gas-phase ion-pair formation e⁻ + MoCl(NCMe)2 → Mo(NCMe)2⁺ + Cl⁻ + e⁻, NCMe: acetonitrile
functional: PBE0-D3(BJ)//ωB97X-D3(BJ)
remark: not checked against measurements
thermodynamic threshold (T = 0 K): 4.79 eV

rupture of the Si–Si bond in Si(SiH3)(OH)2-SiH3 (a cluster representing silicon) by hydrolysis in aqueous medium with NH3 as promoter, 3 added explicit waters, c(etchant) = 1 mol/L, along the associative path
functional: r²SCAN-D4/SMD//B3LYP-D4
remark: this method missed its lab check
Gibbs energy change ΔG for forming the prereaction complex from the separated reactants at 25 °C: 1.1 kJ mol⁻¹
Gibbs free energy difference ΔG at 25 °C of transition state 1 (Si-O formation accompanied by H transfer) with respect to the sum of the isolated reactants: 43.6 kJ mol⁻¹
Gibbs free energy change for forming the intermediate adduct from the separated reactants at 25 °C: 37.1 kJ mol⁻¹
ΔG of the product complex vs. separated reactants (25 °C): -93.2 kJ mol⁻¹

single Ag atom on free-standing monolayer 1H-MoSe2 with a V_MoSe3 vacancy complex (one Mo and three neighbouring Se, cut from the upper face), as adsorbed, incident from above, supercell with 77 atoms in the sheet
functional: r²SCAN+rVV10
highest occupied molecular orbital (HOMO) energy with respect to the vacuum on the atom's side of the sheet: -5.19 eV
bottom empty electronic level, measured from the vacuum level on the side where the atom sits: -4.68 eV

gaseous MoCl4(OH), name: tetrachloro(hydroxo)molybdenum
functional: ωB97M-V//ωB97X-D3(BJ)
contribution of molybdenum 4d atomic orbitals to the molecular orbital that loses an electron on vertical ionization: 58 %
contribution of chlorine 3p atomic orbitals to the molecular orbital that loses an electron on vertical ionization: 39 %
RMS radius of the orbital vacated by vertical ionization: 1.7 Å

reaction HCl* → Cl* + H* on Al/Sc-terminated Al3Sc(111) precovered with 8.6 Cl per nm², cell cross-section 1.16 nm^2
functional: harmonic transition-state theory on RPBE//rev-vdW-DF2
log10 of the reverse rate constant in s⁻¹ at 300 °C, per site at unit coverages: 0.9
decadic logarithm of the reactive sticking coefficient at 300 °C in the absence of blocking by the layer: -9.7

gas-phase ligand-exchange reaction SiH2I2 + SiH2Cl2 → SiHClI2 + SiH3Cl
functional: transition-state theory with Eckart tunneling on ωB97M-V//ωB97X-D3(BJ)
remark: not checked against measurements
log10 of the ratio of reaction rate to collision rate at 100 °C in the high-pressure limit: -29.5
log10 of the ratio of reaction rate to collision rate at 200 °C in the high-pressure limit: -24.4
log10 of the ratio of reaction rate to collision rate at 300 °C in the high-pressure limit: -21.1
log10 of the ratio of reaction rate to collision rate at 400 °C in the high-pressure limit: -18.8

In-Zn-O in the amorphous phase (In:Zn at. ratio 1:1), O atom (bonded to 3 In and 1 Zn; 3.65 Å from the defect) at interstitial H (charge -1; as a hydroxyl; nearest metals Zn at 2.2 Å, Zn at 2.4 Å, In at 2.6 Å, In at 2.6 Å and In at 2.7 Å)
functional: LAK on r²SCAN geometries
remark: such values missed their lab check; a learned potential made the glass; metals trap two of the electrons, and in HSE06 such forms are almost never as stable as charge +1; includes a lasting rearrangement of the glass; the sign means little, as η is near 1
¹⁷O C_Q: -2.18 MHz

Ge [Fd-3m, #227], non-dissociated 60° dislocation, Burgers vector 1/2⟨110⟩, line along ⟨110⟩, glide plane (111), core structure: shuffle set, reconstructed, split or spread over 6 Å, dipole array with cores 18 Å apart
functional: DFT-r2SCAN
remark: this method missed its lab check; the cell has little or no gap, so it may not be converged; a split core, whose energy depends on the cell; depends a little on where the elastic correction puts the line; the structures' cores lie at unlike spacings
core energy relative to the lowest-energy core structure in r2SCAN: 0.047 eV/Å

the reaction Si3H8* → SiH3SiH2SiH2* + H* on Si-terminated hexagonal MoSi2(10-11)
functional: harmonic transition-state theory on RPBE//rev-vdW-DF2
remark: the saddle has no imaginary mode on a rigid slab; the saddle is mainly another motion than the bond's breaking; the reactant is unbound in this method, so this means little
log10 of the forward rate constant in s⁻¹ at 200 °C: 7.3
log10 of the forward rate constant in s⁻¹ at 300 °C: 8.1
log10 of the forward rate constant in s⁻¹ at 400 °C: 8.7

bare Ru(0001) versus methylated amorphous SiO2 (a model of SiOCH), with 2.8 Si-CH3 and 1.4 OH per nm², initial uptake of tricarbonyl(2,3-dimethylbutadiene)ruthenium with no inhibitor, precursor at 10 Pa
functional: transition-state theory on r²SCAN+rVV10 (no better than guessing on published processes)
remark: this method missed its lab check on sticking probabilities; first steps on ideal surfaces, not a film's selectivity; one patch of a glass that a learned potential made; the limits are for a further step that takes 1 s or no time; the slab may have a lower form; this approach missed its lab check on selectivity; uptake on Ru(0001) may be too high; uptake on SiOCH may be too low
lower bound on the base-10 logarithm of the uptake rate on Ru(0001) relative to SiOCH at 250 °C: 12.0
lower bound on the base-10 logarithm of the uptake rate on Ru(0001) relative to SiOCH at 350 °C: 11.1
upper limit of the common logarithm of the uptake rate on Ru(0001) divided by that on SiOCH, 250 °C: 13.6
upper limit of the common logarithm of the uptake rate on Ru(0001) divided by that on SiOCH, 350 °C: 13.7

monoclinic HfO2 [P21/c], Pb on Hf's site, net spin 1 μB at charge -1 and 0 μB at charge -2
functional: DD-r²SCAN
remark: one charge is never the lowest (negative U); such values missed their lab check
emission FWHM at 0 K for electron capture in charge state -1: 0.59 eV

W2NiB2 [Immm, #71], relaxed using the r2SCAN functional, a the shortest axis and c the longest
functional: LAK
⟨vF⟩: 4.43 ×10⁵ m/s

β-Ga2O3 (C2/m) with H on 1.11% of the O sites (6.3×10²⁰ cm⁻³), periodic array of neutral dopants, site beside 3 Ga (1 of them tetrahedral), at the undoped r2SCAN lattice, site symmetry m, no spin-orbit coupling
functional: LAK on r²SCAN geometries
remark: not checked against measurements; another form is close in energy, and other methods may prefer it
number of free electrons per dopant atom: 1

conversion of adsorbed (CH3)2NNH2 and adsorbed oxygen into adsorbed CH3N(CH2)NH2 and adsorbed OH on Mo(110)
functional: harmonic transition-state theory on RPBE//rev-vdW-DF2
common logarithm of the rate constant of the forward reaction in s⁻¹ per site, at 200 °C and unit coverages: -1.9
common logarithm of the rate constant of the forward reaction in s⁻¹ per site, at 300 °C and unit coverages: 0.6
common logarithm of the rate constant of the forward reaction in s⁻¹ per site, at 400 °C and unit coverages: 2.3
log10 of the reverse rate constant in s⁻¹ at 300 °C, per site at unit coverages: 5.0

gas-phase reaction Si(CH3)3(OCH3) + SiF(OSiH3)3 → SiF(CH3)3 + Si(OCH3)(OSiH3)3, second reactant: a molecular model of a fluoride; surface modeled: silica
functional: transition-state theory with Eckart tunneling on PW6B95-D3(BJ)//ωB97X-D3(BJ)
remark: not checked against measurements
log10 rate constant (cm3 molecule-1 s-1, 100 °C, high-P limit): -29.7
log10 rate constant (cm3 molecule-1 s-1, 200 °C, high-P limit): -27.0
log10 rate constant (cm3 molecule-1 s-1, 300 °C, high-P limit): -25.2
log10 rate constant (cm3 molecule-1 s-1, 400 °C, high-P limit): -24.0

clean (111) surface of platinum, tricarbonyl(trimethylenemethane)ruthenium adsorbed on a full inhibitor layer of acetylacetone (enol) (bound by Hacac → C5H7O2* + ½ H2; 2.4 per nm²), simulation cell cross-section 1.67 nm²
functional: r²SCAN+rVV10
nearest-neighbor distance from the molecule's H to inhibitor O: 2.39 Å
z-position of the precursor Ru relative to the top heavy atom of the undisturbed layer: 2.7 Å
Bader net charge of the adsorbate: -0.01 e